Simulation summary

compound	space group	case	method	computed bandgap energy [eV]
In3SbTe2 (indium antimony telluride)	Immm, No. 71	external pressure of 0.5 GPa	SG4	0.00